{"formula": "half-Heusler NbIrSn", "case": "-1.6% equibiaxial strain in (001)", "xc": "DFT-PBEsol", "energy relative to the unstrained cell [meV/atom]": 9.416, "mean in-plane stress, positive in tension [GPa]": -4.572}